Calculated properties

molybdenum disulphide (MoS2) [P63mc] by r2SCAN+rVV10 => electronic density of states near the Fermi level (within about 0.2 eV) 0.386 states/eV per atom